Q: What does HSE06 on r2SCAN+rVV10 geometries give for 2H-WSe2:S (P63/mmc, 6.25% Se-site substitution, [S] = 2.0×10²¹ cm⁻³) (bulk layered structure, periodically repeated neutral impurities, r2SCAN+rVV10 lattice of the pure host, spin-orbit coupling not included) (remark: not checked against measurements)?
A: The ΔE_VBM (doped minus undoped, host cores aligned) is 0.015 eV, the Bloch spectral weight of the VB edge is 100 %, the proportion of the VBM wavefunction residing on S is 2.4 %, the ΔE_CBM (doped minus undoped, host cores aligned) is 0.019 eV, the unfolded spectral weight of the conduction band minimum is 97 % and the S contribution to the conduction band minimum is 1.3 %.

Q: What does r²SCAN give for beryllium-doped germanium (Fd-3m) with a substitutional dopant concentration of 6.8×10²⁰ cm⁻³ (1.56 at.%) (non-SOC calculation, ordered array of neutral impurities, host at its undoped r2SCAN lattice constants, conduction band edge defined at L) (remark: not checked against measurements)?
A: The ΔE_VBM (doped minus undoped, host cores aligned) is 0.132 eV, the Bloch spectral weight of the VB edge is 97 %, the proportion of the VBM wavefunction residing on Be is 1.7 %, the ΔE_CBM (doped minus undoped, host cores aligned) is 0.093 eV, the unfolded spectral weight of the conduction band minimum is 96 % and the Be contribution to the conduction band minimum is 0.6 %.